First-principles data

According to a learned potential, on a structure that the potential relaxed and DFT didn't, BaK4Te2 (R-3m) has an equilibrium volume V0 from ML force field relaxation only (no DFT relaxation) of 50.47 Å^3/atom, an E_f (MLIP energy and geometry, not DFT-relaxed) of -0.992 eV per atom and a machine-learned force field energy above the hull of competing phases (MLFF-optimised geometry, not optimised by DFT) of 110 meV per atom.

According to a learned potential, on a structure that the potential relaxed and DFT didn't, InPd2K2 (P-3m1) has an equilibrium volume V0 from ML force field relaxation only (no DFT relaxation) of 34.76 Å^3/atom, an E_f (MLIP energy and geometry, not DFT-relaxed) of -0.249 eV per atom and a machine-learned force field energy above the hull of competing phases (MLFF-optimised geometry, not optimised by DFT) of 122 meV per atom.